{"compound": "Ag8Al", "space_group": "#139", "method": "r2SCAN", "formation energy [eV per atom]": -0.01}
{"compound": "SnIrTe", "space_group": "#14", "method": "r2SCAN", "formation energy [eV per atom]": -0.39}